Computed values

Mg5Pd2Au (Pbam, no. 55) | r2SCAN meta-GGA | η of the EFG at Pd: 0.12 | gold electric field gradient (Vzz): -2.17 ×10²¹ V/m² | η of the EFG at Au: 0.32
CoPd5Pt6 (Immm) | r2SCAN meta-GGA | η of the EFG at Co: 0.09
YSc3Pt2 (Pmc21) | r2SCAN meta-GGA | η of the EFG at Y: 0.12
V2RuIr (P21/m, no. 11) | r2SCAN meta-GGA | η of the EFG at Ru: 0.54 | iridium electric field gradient (Vzz): -6.65 ×10²¹ V/m² | η of the EFG at Ir: 0.05
FeRuIr3 (C2/m, no. 12) | r2SCAN meta-GGA | η of the EFG at Ru: 0.01
CuHgI2 (P2/m, no. 10) | r2SCAN+rVV10 | η of the EFG at Cu: 0.30 | mercury electric field gradient (Vzz): -32.2 ×10²¹ V/m² | η of the EFG at Hg: 0.40
FeRhIr4 (Pmmm, no. 47) | r2SCAN meta-GGA | η of the EFG at Fe: 0.36
AgMnAuO4 (Imma, no. 74) | r2SCAN+U | η of the EFG at Mn: 0.23
Y2RuIrIn (Imm2) | r2SCAN meta-GGA | η of the EFG at Ru: 0.12
BaHg2Tl2 (P42/mnm, no. 136) | r2SCAN meta-GGA | η of the EFG at Tl: 0.04
CrRh6Ir (P4/mmm) | r2SCAN meta-GGA | η of the EFG at Cr: 0.07 | iridium electric field gradient (Vzz): 4.33 ×10²¹ V/m² | η of the EFG at Ir: 0.10
CrNi2Ir2 (Immm, no. 71) | r2SCAN meta-GGA | η of the EFG at Cr: 0.27
ZnFeIrO6 (P-31c, no. 163) | r2SCAN+U | η of the EFG at Fe: 0.43
VNi2Pt (I-4m2, no. 119) | r2SCAN meta-GGA | η of the EFG at V: 0.71 | platinum electric field gradient (Vzz): -1.87 ×10²¹ V/m² | η of the EFG at Pt: 0.01
LuThPt2 (Amm2) | r2SCAN meta-GGA | η of the EFG at Th: 0.12
Ti2AuAl (P4/mmm, no. 123) | r2SCAN meta-GGA | η of the EFG at Ti: 0.22 | gold electric field gradient (Vzz): -27.4 ×10²¹ V/m² | η of the EFG at Au: 0.00
RhIrO4 (Cmmm, no. 65) | r2SCAN meta-GGA | η of the EFG at Rh: 0.22 | iridium electric field gradient (Vzz): -20.3 ×10²¹ V/m² | η of the EFG at Ir: 0.75 | Ir quadrupolar coupling constant CQ (absolute value): 402 MHz | Ir NQR frequency ν_NQR (highest line): 219 MHz
Ta2PdPt6 (C2/m, no. 12) | r2SCAN meta-GGA | η of the EFG at Ta: 0.62
TlAgHgTe2 (C2/m, no. 12) | r2SCAN+rVV10 | η of the EFG at Tl: 0.82 | mercury electric field gradient (Vzz): 51.0 ×10²¹ V/m² | η of the EFG at Hg: 0.16
ordered K0.5Na0.5O2 (P2/c, no. 13) | r2SCAN meta-GGA | η of the EFG at K: 0.04 | η of the EFG at Na: 0.24
MoNi14Pt (Amm2, no. 38) | r2SCAN meta-GGA | η of the EFG at Mo: 0.47 | platinum electric field gradient (Vzz): 11.8 ×10²¹ V/m² | η of the EFG at Pt: 0.08
Sr2Au6ZnGe (C2/m, no. 12) | r2SCAN meta-GGA | η of the EFG at Ge: 0.16
Rh2Pt8Sn (C2/m, no. 12) | r2SCAN meta-GGA | η of the EFG at Rh: 0.16
Ti2MnIr2AgGa2 (P-4m2, no. 115) | r2SCAN meta-GGA | η of the EFG at Ti: 0.16 | manganese electric field gradient (Vzz): -0.07 ×10²¹ V/m² | η of the EFG at Mn: 0.00
Y2Ni2Pt5Al (P4/mbm, no. 127) | r2SCAN meta-GGA | η of the EFG at Ni: 0.17
Ba3BiIr2O9 (C2/c, no. 15) | r2SCAN meta-GGA | η of the EFG at Bi: 0.23 | iridium electric field gradient (Vzz): 30.7 ×10²¹ V/m² | η of the EFG at Ir: 0.64
SrLaAu3 (Cmcm, no. 63) | r2SCAN meta-GGA | η of the EFG at La: 0.77
Co2Ni5Ir2 (P-1, no. 2) | r2SCAN meta-GGA | η of the EFG at Co: 0.43 | iridium electric field gradient (Vzz): 1.71 ×10²¹ V/m² | η of the EFG at Ir: 0.32
CoNi5Pt6 (Immm, no. 71) | r2SCAN meta-GGA | η of the EFG at Co: 0.12
Ca4Au5Si2 (P2/m, no. 10) | r2SCAN meta-GGA | η of the EFG at Si: 0.34
CaNi2Pt (R-3m) | r2SCAN meta-GGA | η of the EFG at Ni: 0.15
MoIr2Al8 (Immm) | r2SCAN meta-GGA | η of the EFG at Mo: 0.47 | iridium electric field gradient (Vzz): 15.3 ×10²¹ V/m² | η of the EFG at Ir: 0.99